Computed values

PET-OMat-S (machine-learned potential) predicts that Sn$_{2}$Ge$_{8}$S$_{2}$Te$_{7}$Se (Pm) (remark: doubtful) has an energy of mixing from SnGe4SSe4 and SnGe4STe4 in the R3m structure of 3.711 meV/atom.

HSE06 gives Sn$_{2}$Ge$_{8}$S$_{2}$TeSe$_{7}$ (Pm) (remark: doubtful: it includes the strain energy of another functional's geometry) an energy of mixing from SnGe4SSe4 and SnGe4STe4 in the R3m structure of 1.999 meV/atom.